Simulation summary

| compound | system | method | remark | Hirshfeld spin population on each methoxy ligand |
|---|---|---|---|---|
| gaseous Zr(vinyl)(OMe)3⁻ | doublet, anion of: trimethoxo(vinyl)zirconium | ωB97X-D3(BJ) | the ion is at best metastable | 0.04 |